Task: estimate the PBE0 result for a C atom occupying a Ga lattice site in hexagonal YGaO3 (P63cm, No. 185) (1 out of 6) (remark: doubtful).
Answer: net spin moment of the cell 0.500 μB and largest spin moment on one atom 0.085 μB

Task: estimate the r²SCAN+rVV10 result for a neutral F vacancy in CsNaPbF6 (P312) (27-atom cell).
Answer: net spin moment of the cell 1 μB and largest spin moment on one atom 0.161 μB

Task: estimate the r²SCAN+D3(BJ) result for a P atom occupying an O lattice site (next to 3 Mg and 1 Zn) in ordered Mg0.5Zn0.5O (Pmc21, No. 26) (1 out of 16).
Answer: net spin moment of the cell 1 μB and largest spin moment on one atom 0.408 μB

Q: What does HSE12 give for a neutral O vacancy (next to 2 Ni and 2 Zn) in NiZn2O4 (Imma) (28-atom cell)?
A: The net spin moment of the cell is 2 μB and the largest spin moment on one atom is 0.843 μB.

Task: estimate the mTASK result for a neutral Te-on-Cd antisite (next to 2 Se and 2 Te) in Cd3Zn2Se4Te (Imm2) (30-atom cell) (remark: doubtful: the moment doesn't fit the electron count, so bands are partly filled on this k-mesh).
Answer: net spin moment of the cell 0.659 μB and largest spin moment on one atom 0.234 μB

Task: estimate the r²SCAN+rVV10 result for a Ga atom occupying a Mo lattice site in MoO3-II (P21/m, No. 11) (1 out of 8).
Answer: net spin moment of the cell 1 μB and largest spin moment on one atom 0.366 μB

Q: What does r²SCAN+rVV10 give for a neutral O vacancy defect (3-fold site) in NiBi2PtO6 (R3, No. 146) (simulation box of 30 atoms)?
A: The net spin moment of the cell is 6 μB and the largest spin moment on one atom is 1.637 μB.

Task: estimate the DFT-LDA result for a Ga atom occupying a Mg lattice site (site 2 of 2) in beta-MgMoO4 (doped with 25% gallium) (remark: doubtful: the moment doesn't fit the electron count, so bands are partly filled on this k-mesh).
Answer: net spin moment of the cell 0.752 μB and largest spin moment on one atom 0.198 μB

Q: What does r²SCAN+rVV10 give for a Sr atom occupying a Ba lattice site in Ba2OsInO6 (Fm-3m, No. 225) (1 out of 8) (remark: not the ground state)?
A: The net spin moment of the cell is 12 μB and the largest spin moment on one atom is 1.588 μB.

Task: estimate the DFT (PBEsol) result for a S atom occupying a F lattice site (6-fold site) in Cs2NaAuF6 (I4/mmm, No. 139) (1 out of 18).
Answer: net spin moment of the cell 1 μB and largest spin moment on one atom 0.401 μB

Q: What does MS0 give for a neutral O vacancy defect in LaAuOS (Cmme, No. 67) (simulation box of 32 atoms) (remark: doubtful)?
A: The net spin moment of the cell is 0.452 μB and the largest spin moment on one atom is 0.057 μB.

Task: estimate the DFT (PBEsol) result for Ru substituting for Fe in FeCo5 (P-62m) (1 in 6) (remark: doubtful).
Answer: net spin moment of the cell 56.83 μB

Task: estimate the r²SCAN+rVV10 result for a neutral Cu self-interstitial in breathing pyrochlore CuGaCr4S8 (simulation box of 28 atoms) (remark: not the ground state; doubtful: the moment doesn't fit the electron count, so bands are partly filled on this k-mesh).
Answer: net spin moment of the cell 23.81 μB and largest spin moment on one atom 2.879 μB

Q: What does DFT (PBEsol) give for a Mn atom occupying an Ag lattice site in AgGaPtO4 (Imma, No. 74) (1 out of 4) (remark: doubtful: the moment doesn't fit the electron count, so bands are partly filled on this k-mesh)?
A: The net spin moment of the cell is 4.258 μB and the largest spin moment on one atom is 4.048 μB.

Q: What does HSE06 hybrid DFT give for Se substituting for O (site 1 of 2) in Rh2O3(II)-type Fe2O3 (Pbcn) (1 in 24) (remark: doubtful: the run may have ended in a false, metastable or unconverged electronic or spin state)?
A: The net spin moment of the cell is 64 μB.

Task: estimate the r²SCAN+D3(BJ)-ATM result for H substituting for O (3-fold site) in Ca4Al6O13 (I-43m) (1 in 26) (remark: doubtful).
Answer: net spin moment of the cell 0.111 μB and largest spin moment on one atom 0.001 μB